Calculated properties

Mn2Fe5Al (I4/mmm), (100) surface, 9.7 Å film by DFT-PBEsol → density of electronic states g(E) within roughly 0.2 eV on either side of the Fermi level 1.321 states/eV per atom, DOS spin polarization near E$_{F}$ 18.62 %, largest local magnetic moment (spin contribution) 2.431 Bohr magnetons
Ag4Cu (Cmcm), (001) surface, 8.0 Å film by hybrid DFT (HSE06) (remark: doubtful: the k-mesh, or the interpolation on it, may be too coarse) → density of electronic states g(E) within roughly 0.2 eV on either side of the Fermi level 0.249 states/eV per atom
FeNi$_{6}$ (R-3, no. 148) by DFT (r2SCAN) → density of electronic states g(E) within roughly 0.2 eV on either side of the Fermi level 0.999 states/eV per atom, DOS spin polarization near E$_{F}$ -70.47 %, largest local magnetic moment (spin contribution) 3.146 Bohr magnetons
NbAu$_{2}$Zn$_{3}$(1 1 0) slab (P4/mmm, no. 123), thickness t = 8.1 Å by hybrid DFT (HSE06) → density of electronic states g(E) within roughly 0.2 eV on either side of the Fermi level 0.277 states/eV per atom
Tb$_{2}$O$_{3}$ (P-3m1, no. 164) by hybrid DFT (HSE06) (remark: doubtful: the run may have ended in a false, metastable or unconverged electronic or spin state) → density of electronic states g(E) within roughly 0.2 eV on either side of the Fermi level 0.791 states/eV per atom, DOS spin polarization near E$_{F}$ -100 %
Sc$_{2}$CoSi$_{2}$(1 0 0) slab (P4/mbm, no. 127), thickness t = 15.2 Å by DFT (r2SCAN) → density of electronic states g(E) within roughly 0.2 eV on either side of the Fermi level 0.688 states/eV per atom
Ti$_{4}$VGe$_{3}$(1 0 1) slab (I4/mcm, no. 140), thickness t = 4.4 Å by DFT (LDA) → density of electronic states g(E) within roughly 0.2 eV on either side of the Fermi level 1.217 states/eV per atom
NbRh, (101) thin film, t ≈ 11 Å, outermost Nb atoms replaced with Ta by hybrid DFT (HSE06) → density of electronic states g(E) within roughly 0.2 eV on either side of the Fermi level 0.467 states/eV per atom
V$_{3}$Mo(0 0 1) slab (Cmcm, no. 63), thickness t = 6.4 Å by r2SCAN+D3(BJ) → density of electronic states g(E) within roughly 0.2 eV on either side of the Fermi level 1.145 states/eV per atom
TaPd$_{2}$(1 0 0) slab (Immm, no. 71), thickness t = 5.7 Å by HISS+SOC → density of electronic states g(E) within roughly 0.2 eV on either side of the Fermi level 0.738 states/eV per atom
CrRu$_{5}$Al$_{4}$(1 1 0) slab (P4/mmm, no. 123), thickness t = 6.3 Å by DFT (r2SCAN) (remark: doubtful) → density of electronic states g(E) within roughly 0.2 eV on either side of the Fermi level 0.918 states/eV per atom, DOS spin polarization near E$_{F}$ 30.99 %, largest local magnetic moment (spin contribution) 2.840 Bohr magnetons
Zr$_{4}$PtSi(1 0 1) slab (P4/mcc, no. 124), thickness t = 6.2 Å by WC → density of electronic states g(E) within roughly 0.2 eV on either side of the Fermi level 1.172 states/eV per atom